Relaxed structures from a DFT study of interstitial Cu in Al2SbAs (P-4m2)

They can include metastable forms and reference structures, such as a clean host or a free molecule. Learned potentials proposed many of the starting structures, and made any amorphous part.

A periodic cell (Al24As12CuSb12, charge +1), relaxed in r2SCAN+rVV10:
49
Lattice="-4.1789 -8.3578 -5.9181 4.1789 -8.3578 5.9181 -8.3578 4.1789 5.9181" pbc="T T T"
As -6.325 -6.266 -2.914
As -2.093 -6.263 -2.949
Al -6.235 -4.117 -1.659
Al -2.095 -12.526 -1.608
Al -6.269 -8.375 -1.587
Al -2.096 -8.372 -1.597
Al -2.112 -4.107 -1.626
Sb -0.003 -12.546 -0.002
Sb -8.348 -8.366 0.014
Sb -4.18 -8.358 0.002
Sb -8.277 -4.214 0.021
Sb -4.188 -4.193 -0.007
Sb -0.022 -4.186 -0.028
Cu -10.448 -2.973 0.668
Al -0.111 -14.602 1.622
Al -4.192 -10.452 1.583
Al -0.01 -10.438 1.568
Al -8.342 -6.305 1.634
Al -4.182 -6.28 1.599
Al -0.027 -6.267 1.573
Al -8.247 -2.062 1.64
Al -4.149 -2.098 1.579
Al -0.001 -2.122 1.603
As -2.095 -10.407 2.928
As -10.448 -6.261 2.949
As -6.265 -10.468 2.964
As -6.252 -6.302 2.983
As -2.092 -6.258 2.953
As -6.2 -2.114 3.001
As -2.081 -2.092 2.96
Al 2.032 -8.294 4.243
Al -6.264 -12.56 4.303
Al -6.249 -8.395 4.339
Al -2.078 -8.338 4.312
Al -6.251 -4.215 4.337
Al -2.085 -4.178 4.314
Al -6.258 -0.014 4.34
Sb -4.15 -8.364 5.935
Sb 0.007 -8.356 5.92
Sb 4.096 -8.391 5.91
Sb -8.357 -4.175 5.902
Sb -4.16 -4.186 5.925
Sb 0.003 -4.18 5.914
Al -4.172 -6.263 7.518
Al -0.019 -6.263 7.505
Al -4.173 -2.1 7.511
As -6.279 -6.225 8.846
As -6.281 -2.045 8.833
As -2.089 -6.293 8.893

A periodic cell (Al24As12CuSb12, charge -1), relaxed in r2SCAN+rVV10 with forces of up to 0.13 eV/Å left:
49
Lattice="-4.1789 -8.3578 -5.9181 4.1789 -8.3578 5.9181 -8.3578 4.1789 5.9181" pbc="T T T"
Cu -3.764 -8.34 -3.252
As -2.108 -6.291 -2.967
As -6.342 -6.18 -2.995
Al -5.899 -8.356 -1.835
Al -2.077 -12.524 -1.637
Al -6.289 -4.153 -1.598
Al -2.075 -4.202 -1.602
Al -2.057 -8.383 -1.507
Sb -8.13 -8.351 -0.168
Sb -4.163 -12.503 -0.024
Sb -8.36 -4.177 0.019
Sb -4.18 -4.211 -0.025
Sb -4.119 -8.345 0.129
Al -0.1 -14.594 1.546
Al -8.316 -6.339 1.532
Al -4.164 -10.46 1.641
Al 0.008 -10.446 1.588
Al 0.03 -6.252 1.587
Al -8.37 -2.084 1.615
Al -4.216 -2.128 1.566
Al -0.071 -2.119 1.579
Al -4.142 -6.241 1.654
As -10.406 -6.276 2.908
As -2.153 -2.17 2.926
As -6.274 -2.087 2.948
As 2.076 -10.473 2.962
As -6.276 -10.446 2.955
As -2.063 -10.436 2.976
As -6.258 -6.263 2.955
As -2.038 -6.268 2.978
Al -6.255 -12.544 4.303
Al -6.245 -8.352 4.303
Al -2.07 -8.353 4.319
Al 2.066 -8.351 4.261
Al -6.21 -4.174 4.302
Al -2.092 -4.195 4.325
Al -6.182 -0.01 4.334
Sb -4.166 -8.366 5.915
Sb 0.015 -8.357 5.926
Sb -8.347 -8.325 5.885
Sb -8.272 -4.171 5.924
Sb -4.156 -4.181 5.949
Sb -8.315 -0.014 5.891
Al -4.149 -2.014 7.441
Al -4.198 -6.283 7.524
Al -0.052 -6.234 7.484
As -6.225 -2.064 8.84
As -2.108 -6.284 8.871
Sb -4.202 -4.195 11.759

A periodic cell (Al24As12CuSb12, atomic moments summing to 0.3 μB), relaxed in r2SCAN+rVV10:
49
Lattice="-4.1789 -8.3578 -5.9181 4.1789 -8.3578 5.9181 -8.3578 4.1789 5.9181" pbc="T T T"
As -6.358 -6.268 -2.916
Al -2.097 -12.545 -1.601
Al -6.279 -8.375 -1.591
Al -2.085 -8.373 -1.607
Al -2.093 -4.161 -1.624
Al -6.275 -4.146 -1.615
Sb -0.012 -12.557 0.019
Sb -8.346 -8.366 0.026
Sb -4.178 -8.353 -0.008
Sb -8.343 -4.191 0.032
Sb -4.182 -4.202 -0.015
Sb -0.032 0.001 0.015
Al -4.184 -10.451 1.574
Al -0.009 -10.437 1.585
Al -8.333 -6.291 1.635
Al -4.195 -6.276 1.605
Al -0.017 -6.268 1.589
Al -4.129 -2.105 1.573
Al 0.024 -2.112 1.599
Al -0.103 -14.613 1.662
Al -8.255 -2.083 1.661
As -6.267 -10.477 2.945
As -2.099 -10.433 2.938
As 2.08 -10.432 2.946
As -10.439 -2.097 2.944
As -10.434 -6.28 2.962
As -6.256 -6.31 3.004
As -2.098 -6.267 2.953
As -6.172 -2.124 2.991
As -2.062 -2.095 2.953
Al -6.275 -12.553 4.298
Al -2.082 -8.352 4.307
Al 2.069 -8.334 4.286
Al -6.244 -4.216 4.33
Al -2.091 -4.181 4.312
Al -6.247 -0.036 4.334
Al -6.261 -8.44 4.354
Sb -4.154 -8.389 5.938
Sb 0.004 -8.363 5.912
Sb -8.351 -4.172 5.909
Sb -4.163 -4.204 5.936
Sb -0.006 -4.193 5.918
Sb -8.362 -0.011 5.903
Cu -6.276 -10.844 6.302
Al -4.184 -6.289 7.527
Al -0.052 -6.282 7.513
Al -4.182 -2.108 7.513
As -2.109 -6.316 8.904
As -6.276 -2.078 8.859

A periodic cell (Al24As12CuSb12, charge +1), relaxed in r2SCAN+rVV10 with forces of up to 0.18 eV/Å left:
49
Lattice="-4.1789 -8.3578 -5.9181 4.1789 -8.3578 5.9181 -8.3578 4.1789 5.9181" pbc="T T T"
As -6.313 -6.295 -3.02
As -2.107 -6.234 -2.965
As -2.114 -10.404 -2.941
Al -6.375 -4.217 -1.707
Al -2.108 -12.487 -1.582
Al -6.323 -8.353 -1.624
Al -2.116 -8.311 -1.593
Al -2.104 -4.14 -1.625
Sb -4.303 -4.118 -0.055
Sb -0.007 -16.687 0.001
Sb -0.014 -12.509 -0.003
Sb -4.232 -8.337 -0.028
Sb -0.031 -8.329 0.014
Sb -8.385 -4.157 -0.019
Cu -2.136 -5.14 0.872
Al -0.016 -14.596 1.579
Al -4.233 -10.425 1.564
Al -0.009 -10.431 1.586
Al -4.316 -6.272 1.579
Al 0.056 -6.27 1.627
Al -8.413 -6.236 1.577
Al -8.393 -2.059 1.562
Al -4.223 -2.042 1.575
Al -0.017 -2.031 1.618
As -2.126 -10.466 2.905
As -6.296 -10.431 2.947
As -6.307 -2.09 2.93
As -2.134 -2.09 2.935
As 2.077 -10.408 2.961
As -2.13 -6.262 2.996
As -6.347 -6.241 2.973
As 2.102 -6.227 2.998
Al -6.244 -0.005 4.241
Al -6.294 -12.52 4.303
Al -2.134 -8.43 4.297
Al -6.302 -8.348 4.303
Al 2.081 -8.329 4.331
Al -6.307 -4.152 4.325
Al -2.137 -4.146 4.333
Sb -4.212 -8.329 5.894
Sb -0.041 -8.332 5.876
Sb -0.035 -4.15 5.896
Sb -4.223 -4.148 5.923
Sb -4.218 0.026 5.91
Sb -8.297 0.064 5.917
Al -4.203 -6.247 7.497
Al -0.054 -6.248 7.466
Al -4.204 -2.058 7.505
As -2.118 -6.251 8.859

A periodic cell (Al24As12CuSb12, charge +1), relaxed in r2SCAN+rVV10 with forces of up to 0.19 eV/Å left:
49
Lattice="-4.1789 -8.3578 -5.9181 4.1789 -8.3578 5.9181 -8.3578 4.1789 5.9181" pbc="T T T"
As -6.281 -6.262 -2.997
As -2.178 -10.449 -2.926
Al -6.272 -4.167 -1.658
Al -2.086 -4.216 -1.659
Al -2.111 -12.562 -1.609
Al -6.309 -8.321 -1.603
Al -2.126 -8.343 -1.596
Sb -0.034 -8.359 -0.003
Sb -4.216 -8.326 0.011
Sb -8.408 -4.18 -0.022
Sb -4.146 -4.158 0.008
Sb -0.041 -4.175 -0.005
Cu -6.261 -5.66 0.525
Al -0.013 -14.625 1.553
Al -0.007 -10.453 1.577
Al -4.194 -10.446 1.581
Al -8.49 -6.299 1.622
Al 0 -6.265 1.579
Al -8.37 -2.078 1.584
Al -4.207 -2.065 1.617
Al -0.054 -2.079 1.579
Al -4.093 -6.282 1.658
As -6.287 -10.495 2.919
As 2.071 -10.464 2.945
As -2.098 -10.431 2.938
As 2.078 -6.28 2.945
As -10.47 -2.115 2.922
As -6.3 -2.091 2.949
As -6.297 -6.273 2.952
As -2.046 -6.255 3.011
As -2.119 -2.064 2.971
Al -6.309 -12.603 4.244
Al -6.292 -8.425 4.273
Al -2.089 -8.367 4.33
Al 2.089 -8.371 4.293
Al -6.311 -4.163 4.308
Al -2.108 -4.147 4.332
Al -6.317 -0.004 4.305
Sb -8.366 -8.351 5.889
Sb -4.207 -8.367 5.88
Sb 0.012 -8.369 5.907
Sb -4.216 -4.19 5.897
Sb -0.011 -4.173 5.913
Sb -4.223 0.003 5.912
Al -4.218 -6.285 7.48
Al -0.015 -6.272 7.482
Al -4.206 -2.106 7.49
As -2.114 -6.314 8.821
Sb -4.177 -4.184 11.812

A periodic cell (Al24As12CuSb12, atomic moments summing to 0.2 μB), relaxed in r2SCAN+rVV10 with forces of up to 0.24 eV/Å left:
49
Lattice="-4.1789 -8.3578 -5.9181 4.1789 -8.3578 5.9181 -8.3578 4.1789 5.9181" pbc="T T T"
As -2.104 -10.487 -2.956
As -6.251 -6.261 -2.911
As -2.096 -6.301 -2.941
Al -2.11 -12.554 -1.566
Al -6.244 -8.377 -1.6
Al -2.068 -8.404 -1.615
Al -2.089 -4.21 -1.581
Al -6.235 -4.189 -1.547
Sb -0.011 -12.559 0.02
Sb -0.018 -8.381 0.027
Sb -8.367 -4.194 -0.007
Sb 0.001 -4.215 0.013
Sb -0.004 -0.012 0.004
Sb -4.177 -12.53 0.06
Sb -4.12 -8.34 0.051
Sb -4.153 -4.203 0.051
Cu -6.206 -9.908 0.519
Al -0.001 -14.644 1.613
Al 0.027 -10.472 1.614
Al -8.378 -6.275 1.601
Al -0.075 -6.292 1.626
Al -8.378 -2.115 1.598
Al -4.175 -2.109 1.625
Al -0.005 -2.113 1.587
Al -4.069 -10.468 1.69
Al -4.186 -6.263 1.671
As -6.292 -10.46 2.97
As -2.006 -10.452 3.039
As 2.102 -10.477 2.982
As -6.301 -6.288 2.973
As -2.115 -6.268 3.041
As 1.989 -6.291 3.013
As -6.282 -2.136 2.956
As -2.077 -2.104 2.972
Al -6.278 -12.591 4.31
Al -6.289 -8.369 4.332
Al 2.068 -8.394 4.346
Al -6.297 -4.205 4.336
Al -6.298 -0.053 4.293
Al -2.072 -8.356 4.374
Al -2.097 -4.141 4.382
Sb -4.193 -8.386 5.924
Sb -4.216 -0.02 5.927
Sb 0.01 -8.369 5.974
Sb -4.215 -4.189 5.95
Al -4.186 -6.302 7.521
Al 0.022 -6.279 7.553
Al -4.309 -2.122 7.572
As -2.09 -6.312 8.875

A periodic cell (Al24As12CuSb12, atomic moments summing to 0.3 μB), relaxed in r2SCAN+rVV10:
49
Lattice="-4.1789 -8.3578 -5.9181 4.1789 -8.3578 5.9181 -8.3578 4.1789 5.9181" pbc="T T T"
Cu -3.756 -8.345 -3.221
As -2.096 -6.3 -2.964
As -6.298 -6.219 -2.994
Al -6.098 -8.358 -1.725
Al -2.09 -12.523 -1.623
Al -6.273 -4.158 -1.613
Al -2.085 -4.196 -1.603
Al -1.969 -8.379 -1.5
Sb -8.232 -8.354 -0.089
Sb -4.168 -12.525 -0.016
Sb -4.116 -8.361 0.026
Sb -8.35 -4.175 -0.004
Sb -4.177 -4.189 -0.02
Al -0.058 -14.555 1.536
Al -8.329 -6.292 1.549
Al -0.05 -2.154 1.546
Al -4.174 -10.457 1.603
Al 0.017 -10.45 1.613
Al -4.155 -6.26 1.595
Al 0.03 -6.261 1.61
Al -8.361 -2.091 1.593
Al -4.2 -2.106 1.57
As -10.425 -6.257 2.922
As -6.252 -6.268 2.935
As -6.268 -2.089 2.941
As -2.115 -2.137 2.923
As 2.096 -10.462 2.973
As -6.27 -10.442 2.95
As -2.078 -10.435 2.955
As -2.065 -6.276 2.953
Al -6.254 -12.534 4.309
Al -2.085 -8.355 4.314
Al -6.238 -8.348 4.292
Al 2.061 -8.35 4.294
Al -6.196 -4.179 4.283
Al -2.079 -4.196 4.307
Al -6.202 -0.005 4.303
Sb -4.173 -8.358 5.918
Sb -0.003 -8.354 5.922
Sb -8.339 -8.301 5.872
Sb -4.145 -4.182 5.926
Sb -8.314 -0.047 5.877
Sb -8.225 -4.178 5.952
Al -4.188 -6.272 7.515
Al -0.034 -6.25 7.497
Al -4.157 -2.056 7.469
As -2.102 -6.269 8.874
As -6.229 -2.071 8.865
Sb -4.194 -4.182 11.799

A periodic cell (Al24As12CuSb12, charge -1), relaxed in r2SCAN+rVV10 with forces of up to 0.11 eV/Å left:
49
Lattice="-4.1789 -8.3578 -5.9181 4.1789 -8.3578 5.9181 -8.3578 4.1789 5.9181" pbc="T T T"
As -2.13 -10.413 -2.962
As -6.34 -6.267 -2.981
As -2.254 -6.148 -2.943
Al -2.129 -12.493 -1.605
Al -6.311 -8.347 -1.605
Al -2.131 -8.213 -1.6
Al -6.306 -4.165 -1.641
Al -2.179 -4.098 -1.579
Sb -8.428 -4.232 -0.148
Sb -0.045 -12.471 -0.015
Sb -4.227 -8.327 0.006
Sb -4.256 -4.135 0.028
Sb -0.057 -4.148 -0.006
Sb -0.028 -8.291 0.092
Al -8.39 -6.299 1.46
Al -0.098 -14.566 1.564
Al -4.236 -10.423 1.592
Al -0.051 -10.405 1.621
Al -4.236 -6.237 1.609
Al -0.063 -6.203 1.649
Al -0.033 -2.051 1.579
Al -4.184 -2.022 1.594
Al -8.423 -2.575 1.909
As -6.328 -10.424 2.944
As -2.148 -10.414 2.96
As 2.048 -10.399 2.966
As -6.305 -6.293 2.997
As -2.164 -6.263 3.003
As 2.053 -6.226 2.969
As -2.103 -2.074 2.954
As -6.221 -2.007 2.967
Cu -8.396 -4.731 3.294
Al -6.349 -12.533 4.246
Al 2.046 -8.314 4.309
Al -2.133 -4.158 4.332
Al -6.295 -4.067 4.318
Al -6.316 0.047 4.313
Al -6.248 -8.379 4.373
Al -2.222 -8.36 4.391
Sb -0.049 -8.327 5.883
Sb 4.138 -8.317 5.907
Sb -4.219 -4.244 5.93
Sb -0.031 -4.158 5.923
Sb -4.233 -0.075 5.9
Sb -4.244 -8.617 6.072
Al -4.254 -6.389 7.458
Al -0.076 -6.26 7.505
Al -4.233 -2.137 7.506
As -2.179 -6.266 8.842

A periodic cell (Al24As12CuSb12, charge -1), relaxed in r2SCAN+rVV10 with forces of up to 0.15 eV/Å left:
49
Lattice="-4.1789 -8.3578 -5.9181 4.1789 -8.3578 5.9181 -8.3578 4.1789 5.9181" pbc="T T T"
As -2.127 -10.465 -2.98
As -6.236 -6.259 -2.946
Al -2.125 -8.361 -1.659
Al -2.102 -12.545 -1.633
Al -6.261 -8.345 -1.607
Al -6.272 -4.172 -1.611
Al -2.082 -4.182 -1.616
Sb -4.177 -8.354 0.003
Sb -0.02 -4.266 0.021
Sb -8.35 -4.182 0.003
Sb -4.181 -4.144 -0.021
Al -0.051 -10.594 1.488
Al -8.354 -2.049 1.54
Al 0.011 -14.677 1.588
Al -4.197 -10.481 1.558
Al -0.085 -6.387 1.636
Al -8.399 -6.282 1.585
Al -4.248 -6.234 1.564
Al -4.18 -2.093 1.633
Al -0.022 -2.149 1.565
Cu 0.22 -8.57 2.784
As -6.264 -10.461 2.928
As -2.112 -10.487 2.915
As -6.311 -6.285 2.94
As -2.196 -6.178 2.939
As -10.43 -2.076 2.927
As -6.293 -2.092 2.954
As -2.081 -2.072 2.97
Al -1.869 -8.317 4.177
Al -6.245 -12.539 4.299
Al -6.211 -8.379 4.294
Al -6.274 -4.192 4.301
Al -2.129 -4.142 4.322
Al -6.297 -0.008 4.323
Al 2.087 -8.341 4.366
Sb -8.339 -8.478 5.843
Sb -4.049 -8.358 5.802
Sb -8.395 -4.251 5.838
Sb -4.2 -4.171 5.937
Sb -0.011 -4.209 5.887
Sb -4.183 -0.006 5.894
Sb -8.32 4.13 5.908
Sb 0.033 -8.336 6.028
Al -4.171 -6.315 7.469
Al -4.187 -2.069 7.522
Al 0.012 -6.242 7.57
As -6.261 -6.287 8.844
As -2.107 -6.277 8.88
As -6.274 -2.095 8.859

A periodic cell (Al24As12CuSb12, charge +1), relaxed in r2SCAN+rVV10 with forces of up to 0.17 eV/Å left:
49
Lattice="-4.1789 -8.3578 -5.9181 4.1789 -8.3578 5.9181 -8.3578 4.1789 5.9181" pbc="T T T"
As -6.215 -6.246 -2.924
Al -2.005 -8.37 -1.665
Al -2.072 -12.518 -1.571
Al -6.205 -8.333 -1.594
Al -6.21 -4.167 -1.554
Al -2.047 -4.17 -1.594
Sb 0.014 -12.52 0.027
Sb 0.012 -8.341 0.022
Sb -8.339 -4.156 -0.019
Sb -4.115 -4.173 0.031
Sb -4.147 -12.521 0.051
Sb -4.025 -8.313 0.051
Cu -6.226 -9.369 0.769
Al 0.036 -14.617 1.605
Al 0.038 -10.431 1.613
Al -8.34 -6.226 1.602
Al 0.008 -6.244 1.606
Al -8.347 -2.075 1.577
Al -4.13 -2.078 1.607
Al 0.029 -2.061 1.578
Al -4.045 -10.465 1.659
Al -4.138 -6.226 1.662
As -10.429 -6.279 2.949
As -6.247 -2.125 2.918
As -6.246 -10.427 2.988
As -2.005 -10.419 3.037
As -6.257 -6.263 2.965
As -2.048 -6.227 3.01
As 2.076 -6.249 3.001
As -10.415 -2.077 2.963
As -2.039 -2.063 2.974
Al -6.306 -0.047 4.233
Al -6.246 -12.593 4.293
Al 2.119 -8.358 4.326
Al -6.266 -4.173 4.327
Al -6.261 -8.322 4.35
Al -2.046 -8.313 4.362
Al -2.054 -4.132 4.357
Sb -8.318 -12.507 5.907
Sb -4.155 -8.332 5.924
Sb 0.051 -8.347 5.944
Sb -4.171 -4.149 5.923
Sb -8.315 0.014 5.925
Sb -4.239 0.051 5.895
Al 0.055 -6.273 7.54
Al -4.169 -6.245 7.508
Al -4.241 -2.081 7.534
As -2.063 -6.296 8.846
As -6.235 -6.261 8.888

A periodic cell (Al24As12CuSb12, charge +1), relaxed in r2SCAN+rVV10 with forces of up to 0.23 eV/Å left:
49
Lattice="-4.1789 -8.3578 -5.9181 4.1789 -8.3578 5.9181 -8.3578 4.1789 5.9181" pbc="T T T"
As -6.268 -6.32 -2.982
As -2.09 -10.445 -2.926
Al -2.075 -12.522 -1.554
Al -6.285 -8.373 -1.587
Al -2.101 -8.339 -1.586
Al -6.275 -4.249 -1.637
Al -2.065 -4.18 -1.637
Sb -4.193 -8.371 0.021
Sb -0.013 -8.335 0.033
Sb -12.5 -4.195 0.014
Sb -8.332 -4.206 -0.002
Sb -4.189 -4.205 0.001
Cu -2.075 -5.817 0.44
Al 0.003 -14.637 1.589
Al -4.172 -10.482 1.6
Al 0.008 -10.453 1.608
Al -8.38 -6.28 1.6
Al -8.339 -2.107 1.57
Al -4.161 -2.102 1.603
Al -0.003 -2.075 1.635
Al -4.276 -6.311 1.655
Al 0.125 -6.279 1.675
As -10.431 -2.097 2.942
As -6.261 -2.123 2.945
As -6.247 -10.475 2.969
As -2.077 -10.499 2.955
As -6.323 -6.284 3.016
As -2.079 -6.285 2.969
As -2.091 -2.104 2.976
Al -6.245 -12.566 4.321
Al -6.263 -8.398 4.336
Al -2.083 -8.423 4.305
Al -6.277 -4.176 4.341
Al -2.103 -4.179 4.334
Al -6.238 -0.044 4.292
Al 2.119 -8.377 4.357
Sb -8.337 -8.357 5.94
Sb -4.164 -8.367 5.911
Sb 0.002 -8.389 5.905
Sb -4.187 -4.196 5.934
Sb -0.009 -4.206 5.922
Sb -8.311 0.005 5.945
Sb -4.187 -0.018 5.936
Al -4.161 -6.289 7.514
Al -0.01 -6.304 7.502
Al -4.146 -2.107 7.52
As -6.249 -6.263 8.882
As -2.082 -6.298 8.884
As -6.192 -2.09 8.948

A periodic cell (Al24As12CuSb12, atomic moments summing to 0.3 μB), relaxed in r2SCAN+rVV10:
49
Lattice="-4.1789 -8.3578 -5.9181 4.1789 -8.3578 5.9181 -8.3578 4.1789 5.9181" pbc="T T T"
As -2.115 -10.429 -2.973
As -6.352 -6.232 -2.971
As -2.117 -6.24 -2.974
Al -2.128 -12.529 -1.631
Al -6.315 -8.328 -1.623
Al -2.124 -8.342 -1.619
Al -6.311 -4.132 -1.633
Al -2.118 -4.141 -1.623
Sb -0.02 -12.529 -0.028
Sb -4.222 -8.317 -0.026
Sb -0.028 -8.325 -0.027
Sb -0.028 -4.153 -0.021
Sb -8.412 -4.134 -0.03
Sb -4.217 -4.146 -0.036
Al -0.063 -14.598 1.623
Al -4.211 -10.414 1.564
Al -0.02 -10.417 1.564
Al -8.4 -6.229 1.574
Al -4.215 -6.225 1.566
Al -0.049 -6.242 1.571
Al -8.378 -2.052 1.595
Al -4.187 -2.057 1.561
Al -0.019 -2.067 1.579
As -6.304 -10.426 2.933
As -2.118 -10.419 2.913
As 2.058 -10.418 2.932
As -6.305 -6.195 2.924
As -2.132 -6.237 2.935
As 2.048 -6.247 2.924
As -6.267 -2.061 2.925
As -2.109 -2.055 2.933
Al -6.302 -8.301 4.24
Al -6.322 -12.533 4.257
Al -2.113 -8.334 4.274
Al 2.052 -8.325 4.281
Al -6.293 -4.129 4.292
Al -2.123 -4.144 4.289
Al -6.296 0.008 4.294
Cu -6.315 -10.394 5.896
Sb -4.217 -8.337 5.876
Sb -0.031 -8.329 5.883
Sb 4.143 -8.317 5.905
Sb -4.205 -4.154 5.898
Sb -0.037 -4.151 5.896
Sb -4.211 0.035 5.907
Al -4.227 -6.247 7.486
Al -0.065 -6.247 7.484
Al -4.218 -2.064 7.486
As -2.143 -6.281 8.85

A periodic cell (Al24As12CuSb12, atomic moments summing to 0.3 μB), relaxed in r2SCAN+rVV10 with forces of up to 0.17 eV/Å left:
49
Lattice="-4.1789 -8.3578 -5.9181 4.1789 -8.3578 5.9181 -8.3578 4.1789 5.9181" pbc="T T T"
As -6.147 -6.274 -2.921
Al -2.023 -12.535 -1.597
Al -6.204 -8.363 -1.581
Al -2.031 -8.349 -1.587
Al -6.209 -4.186 -1.579
Al -2.053 -4.183 -1.572
Sb -4.12 -12.543 0.017
Sb -4.118 -8.366 0.019
Sb -8.301 -8.339 0.01
Sb -12.488 -4.181 0.012
Sb -8.305 -4.175 0.013
Sb -4.13 -4.166 0.035
Al 0.095 -14.623 1.602
Al -4.141 -10.446 1.626
Al 0.005 -10.449 1.614
Al -8.32 -6.259 1.615
Al -4.144 -6.272 1.601
Al 0.063 -6.258 1.588
Al -8.285 -2.089 1.614
Al -4.125 -2.079 1.627
Al 0.044 -2.082 1.619
As -2.04 -6.278 2.939
As -2.063 -10.463 2.996
As -6.223 -10.43 2.977
As 2.066 -10.438 3.01
As -10.403 -6.263 2.979
As -6.221 -6.267 2.968
As -10.37 -2.082 2.976
As -6.207 -2.097 2.982
As -2.038 -2.084 2.989
Al -6.219 -12.515 4.329
Al -6.216 -8.341 4.332
Al -2.042 -8.34 4.313
Al 2.132 -8.332 4.335
Al -6.217 -4.191 4.329
Al -2.037 -4.208 4.315
Al -6.211 -0.004 4.321
Sb -8.301 -8.352 5.932
Sb -8.302 -4.183 5.935
Sb -8.303 0.021 5.923
Sb -4.125 -8.329 5.953
Sb 0.044 -8.33 5.951
Sb -4.124 -4.188 5.953
Cu -2.02 -6.262 6.167
Al -4.122 -2.066 7.528
Al -4.203 -6.256 7.6
Al 0.118 -6.243 7.575
As -2.027 -6.259 8.875
As -6.216 -2.083 8.878

A periodic cell (Al24As12CuSb12, charge -1), relaxed in r2SCAN+rVV10 with forces of up to 0.13 eV/Å left:
49
Lattice="-4.1789 -8.3578 -5.9181 4.1789 -8.3578 5.9181 -8.3578 4.1789 5.9181" pbc="T T T"
As -6.282 -6.282 -2.958
As -2.181 -10.392 -2.946
As -2.085 -6.261 -2.95
Al -2.075 -12.477 -1.581
Al -6.262 -8.386 -1.622
Al -2.131 -8.331 -1.587
Al -6.31 -4.209 -1.564
Al -2.071 -4.175 -1.604
Sb -4.199 -8.358 0.028
Sb -0.013 -8.38 -0.016
Sb -4.171 -4.184 -0.03
Sb 0.006 -12.517 0.091
Sb -8.373 -4.337 0.076
Al -8.386 -2.167 1.549
Al 0 -14.632 1.618
Al -4.171 -10.47 1.601
Al 0.008 -10.432 1.646
Al 0.015 -6.292 1.578
Al -4.146 -6.243 1.595
Al -4.208 -2.11 1.584
Al -0.044 -2.074 1.578
Al -8.372 -6.499 1.722
As -2.06 -6.298 2.945
As -6.307 -2.106 2.925
As -2.119 -2.123 2.941
As -6.25 -10.503 2.962
As -2.097 -10.474 2.987
Cu -8.404 -8.65 3.01
As -6.203 -6.231 2.953
Al -6.233 -12.577 4.332
Al -2.088 -8.376 4.327
Al 2.103 -8.35 4.314
Al -6.322 -8.321 4.292
Al -6.282 -4.168 4.296
Al -2.091 -4.213 4.298
Al -6.29 -0.025 4.27
Sb -4.195 -0.076 5.826
Sb -8.347 -12.521 5.907
Sb -4.202 -8.423 5.886
Sb 0.012 -8.371 5.915
Sb -4.192 -4.288 5.88
Sb -0.011 -4.191 5.908
Sb -8.345 -0.005 5.922
Al -4.154 -2.198 7.412
Al -4.18 -6.343 7.495
Al -0.008 -6.28 7.504
As -6.241 -6.264 8.891
As -2.095 -6.284 8.86
As -6.259 -2.095 8.866

A periodic cell (Al24As12CuSb12, charge -1), relaxed in r2SCAN+rVV10 with forces of up to 0.16 eV/Å left:
49
Lattice="-4.1789 -8.3578 -5.9181 4.1789 -8.3578 5.9181 -8.3578 4.1789 5.9181" pbc="T T T"
As -6.205 -6.263 -2.945
Al -2.108 -12.526 -1.665
Al -2.104 -8.396 -1.664
Al -6.228 -8.361 -1.616
Al -6.232 -4.177 -1.602
Al -2.064 -4.243 -1.63
Sb -4.149 -8.379 0.005
Sb -0.01 -4.276 0.013
Sb -8.348 -4.199 -0.026
Sb -4.147 -4.182 -0.002
Al -0.001 -14.73 1.527
Al 0.056 -10.598 1.494
Al -0.024 -2.112 1.5
Al -4.136 -10.486 1.585
Al 0.023 -6.386 1.624
Al -8.369 -6.292 1.564
Al -4.18 -6.275 1.587
Al -8.355 -2.118 1.576
Al -4.156 -2.118 1.636
Cu -0.243 -8.568 2.772
As -6.226 -10.487 2.93
As -2.046 -10.452 2.95
As -10.482 -6.281 2.886
As -6.281 -6.299 2.926
As -10.455 -2.13 2.909
As -2.117 -6.254 2.965
As -6.272 -2.119 2.954
As -2.052 -2.095 2.965
Al 1.855 -8.353 4.163
Al -6.299 -12.553 4.331
Al -6.277 -8.395 4.268
Al -6.24 -4.217 4.302
Al -2.089 -4.172 4.32
Al -6.28 -0.032 4.325
Al -2.054 -8.32 4.399
Sb -8.381 -8.477 5.844
Sb 4.044 -8.411 5.782
Sb -8.366 -4.258 5.835
Sb -4.209 -8.385 5.896
Sb -4.167 -4.199 5.935
Sb 0.016 -4.214 5.902
Sb -4.15 -0.016 5.874
Sb 0.012 -8.346 6.053
Al -4.144 -6.314 7.513
Al -4.126 -2.076 7.496
Al 0.037 -6.247 7.585
As -6.211 -2.048 8.823
As -6.231 -6.356 8.852
As -2.078 -6.289 8.899

A periodic cell (Al24As12CuSb12, charge -1), relaxed in r2SCAN+rVV10:
49
Lattice="-4.1789 -8.3578 -5.9181 4.1789 -8.3578 5.9181 -8.3578 4.1789 5.9181" pbc="T T T"
Sb -4.198 -8.352 -5.896
As -6.361 -6.278 -2.937
Al -2.106 -12.551 -1.601
Al -6.291 -8.372 -1.593
Al -2.086 -8.367 -1.612
Al -6.279 -4.18 -1.603
Al -2.075 -4.188 -1.619
Sb -0.021 -12.559 0.02
Sb -8.348 -8.362 0.041
Sb -4.184 -8.35 -0.008
Sb -8.346 -4.182 0.032
Sb -4.17 -4.206 -0.018
Al -4.18 -10.457 1.573
Al -0.017 -10.44 1.589
Al -8.321 -6.275 1.637
Al -4.208 -6.271 1.613
Al -0.011 -6.276 1.602
Al -4.119 -2.109 1.577
Al 0.025 -2.114 1.597
Al -0.076 -14.626 1.659
Al -8.27 -2.091 1.655
As -6.267 -10.481 2.931
As -2.101 -10.453 2.949
As 2.074 -10.454 2.946
As -10.434 -2.099 2.934
As -10.432 -6.286 2.962
As -6.261 -6.302 3.023
As -2.102 -6.277 2.953
As 2.086 -6.278 2.958
As -6.166 -2.121 2.976
As -2.056 -2.103 2.962
Al -6.273 -12.524 4.327
Al -2.083 -8.362 4.306
Al 2.082 -8.367 4.305
Al -6.244 -4.203 4.319
Al -2.104 -4.192 4.319
Al -6.236 -0.043 4.326
Al -6.264 -8.466 4.359
Sb -4.153 -8.386 5.938
Sb 0.002 -8.369 5.91
Sb -8.351 -4.173 5.91
Sb -4.176 -4.216 5.947
Sb -0.016 -4.209 5.922
Sb -8.343 -0.02 5.91
Cu -6.269 -10.57 6.128
Al -4.179 -6.299 7.545
Al -0.075 -6.299 7.529
Al -4.185 -2.115 7.517
As -2.12 -6.311 8.934
